{"compound": "surface reaction Mo(C2H5)Br3_ads → Mo(C2H4)Br3_ads + H_ads on single-crystal Mo(110)", "method": "harmonic transition-state theory on optB88-vdW//rev-vdW-DF2", "remark": "the same calculation in rev-vdW-DF2 missed its lab check on barriers", "log10(kf/s⁻¹) at 200 °C": 7.1, "log10(kf/s⁻¹) at 300 °C": 8.1, "log10(kf/s⁻¹) at 400 °C": 8.8, "log₁₀(k_−1/s⁻¹), reverse step, per site with θ = 1 for each reacting adsorbate, T = 300 °C": 1.1}
{"compound": "CH2C(C)CO* fragmentation step giving CH2CC* + CO* on an Ru(10-15) slab", "method": "harmonic transition-state theory on r2SCAN+rVV10//rev-vdW-DF2", "remark": "the same calculation in rev-vdW-DF2 missed its lab check on barriers", "log10(kf/s⁻¹) at 200 °C": 11.0, "log10(kf/s⁻¹) at 300 °C": 11.6, "log10(kf/s⁻¹) at 400 °C": 12.0, "log₁₀(k_−1/s⁻¹), reverse step, per site with θ = 1 for each reacting adsorbate, T = 300 °C": 2.1}